Computed values

the Lu-Pt-Al compound Lu$_{2}$PtAl$_{3}$ in R-3m, no. 166 (same cell size and shape as La$_{2}$PtAl$_{3}$) was studied in HSEsol, where its calculated band gap equals 0.0 eV.

Within MACE-MPA-0 (machine-learned potential), the Ti-Ta-V-Mn compound Ti$_{4}$Ta$_{3}$VMn$_{2}$ in Amm2, no. 38 is found to have a G$_{H}$ of 30.25 GPa, a Hill Young's modulus E$_{H}$ of 84.84 GPa, an ω$_{max}$(Γ) of the simulation cell of 255.2 cm^-1, a Voigt-Reuss-Hill Poisson ratio ν$_{VRH}$ of 0.403, a longitudinal sound velocity v$_{l}$ (polycrystalline) of 4.382 km s⁻¹ and a transverse sound velocity v$_{t}$ of the polycrystalline aggregate of 1.770 km s⁻¹.

the tantalum molybdenum silicide TaMoSi in Ima2, no. 46 was studied in DFT-PBEsol, where its bulk modulus equals 240 GPa.

the sodium telluride Na$_{2}$Te$_{5}$ in C2/m, no. 12 was studied in DFT-PBEsol, where its near-Fermi-level density of states (DOS, window half-width ≈ 0.2 eV) equals 0.147 states/eV per atom.